{"formula": "interstitial H at the coincidence interface of Si-terminated CoSi2(111) with β-Si3N4(0001)", "case": "most stable site, one solute atom per 0.49 nm², matched at 4:1 surface cells, rotated by 0°, Si3N4 strained by -1.2% and -1.2%", "xc": "r²SCAN", "remark": "an idealized interface, with no sites tried inside the Si3N4", "r_min(H–Co) measured from the solute [Å]": 1.48, "q_Bader of the H solute [e]": -0.20, "atomic volume of the H solute (Voronoi) [Å3]": 11.2}
{"formula": "interstitial H at the coincidence interface of B20 CoSi(001) with TiN(001)", "case": "most stable site, one solute atom per 0.77 nm², matched at 4:9 surface cells, rotated by 0°, TiN strained by -2.4% and -2.4%", "xc": "r²SCAN", "remark": "an idealized interface, with no sites tried inside the TiN; the host has moments that may be an artifact; the interface was relaxed in a higher electronic state", "r_min(H–Co) measured from the solute [Å]": 1.63, "r_min(H–Si) measured from the solute [Å]": 2.01, "r_min(H–Ti) measured from the solute [Å]": 2.05, "q_Bader of the H solute [e]": -0.35, "atomic volume of the H solute (Voronoi) [Å3]": 8.2}
{"formula": "interstitial H at the Σ3 (112)[1-10] symmetric tilt grain boundary in fluorite CoSi2", "case": "most stable site, one solute atom per 1.04 nm²", "xc": "r²SCAN", "r_min(H–Co) measured from the solute [Å]": 1.52, "r_min(H–Si) measured from the solute [Å]": 1.77, "q_Bader of the H solute [e]": -0.38, "atomic volume of the H solute (Voronoi) [Å3]": 11.2}